We ran GGA-PBEsol on the (100) Sr2HfRuO6 surface (space group I4/m) (8.4-Å-thick slab) and found that its density of states within about 0.2 eV of the Fermi level is 0.202 states/eV per atom, its spin polarisation near the Fermi level is -92.90 % and its largest spin moment on one atom is 1.004 μB.

When lead at the aluminum position in Ga3AlN4 (space group P-43m) (1 of 4 replaced) is calculated with r2SCAN+D3(BJ), the net spin moment of the cell is 0.969 μB and the largest spin moment on one atom is 0.110 μB.

In the lab, bulk GaAs (sphalerite, F-43m) shows a band gap of 1.43 eV (at Γ). We ran HSE06@PBE on the (110) zinc blende gallium(III) arsenide surface (10.2-Å-thick slab) and found that its computed smallest direct gap is 1.477 eV.

When the (11-20) ScInAlN3 surface (space group P3m1) (4.7-Å-thick slab) is calculated with GGA-PBEsol, the mean distance to the nearest neighbour is 2.085 Å, the distance between the film's outermost nuclei is 3.429 Å and the shortest distance between two atoms is 1.946 Å.

When the (001) rock salt manganese monoxide surface (space group Fm-3m) (8.7-Å-thick slab) is calculated with GGA-PBEsol (remark: not the ground state), the density of states within about 0.2 eV of the Fermi level is 0.358 states/eV per atom, the spin polarisation near the Fermi level is 25.42 % and the largest spin moment on one atom is 4.275 μB.

When neutral hydrogen in an interstitial position in 3C-silicon carbide (space group F-43m) (C-rich limit, 54-atom supercell) is calculated with optB88-vdW (remark: doubtful: it includes the strain energy of another functional's geometry), the defect formation energy is 2.90 eV.

When SnGe2Si5 (space group Cm) is calculated with GGA-PBEsol, the energy of mixing from Sn3Si5 and Ge3Si5 in the Cm structure is 15.97 meV/atom.

We ran GGA-PBEsol on boron at the nitrogen position (site 3 of 4) in Zr8CN7 (space group C2/m) (14.3% B doping) and found that its density of states within about 0.4 eV of the Fermi level is 0.292 states/eV per atom.

When Al4PAs3 (space group Pmm2) is calculated with PBE+D3(BJ), the volume is 22.2 Å³ per atom.

We ran SevenNet-l3i5 (machine-learned potential) on the (100) MgGaN surface (space group P4/nmm) (7.9-Å-thick slab) and found that its surface energy is 0.80 J/m².

We ran GGA-PBE on Sn2PbGe8Si3 (space group Cm) and found that its mean distance from Sn to its 4 nearest neighbours is 2.716 Å and its mean distance from Pb to its 4 nearest neighbours is 2.826 Å.

When Nb substituting for Mo in WMoSe4 (space group P-6m2) (1 in 4) is calculated with PBE+D3(BJ), the lattice constant a is 3.299 Å, the lattice constant c is 12.62 Å, the mean distance from the doped site to its 6 nearest neighbours is 2.557 Å and the change in volume per atom is 0.300 %.

We ran MACE-MPA-0 (machine-learned potential) on In2AlGaAsSb3 (space group Amm2) and found that its energy of formation is -0.15 eV per atom.

We ran GGA-PBEsol on Pb substituting for In in InSc3O6 (space group R3) (1 in 4) and found that its computed widest gap near the Fermi level is 1.951 eV and its computed gap between filled and empty levels is 0.121 eV.

We ran r²SCAN on TaTiGeSi3 (space group C2) (remark: doubtful: the average over energy may be far from the value at the Fermi level itself, and can even change the other way) and found that its density of states within about 0.4 eV of the Fermi level is 0.272 states/eV per atom.

When B2 AlNi (space group Pm-3m) is calculated with MS2, the density of states within about 0.4 eV of the Fermi level is 0.446 states/eV per atom.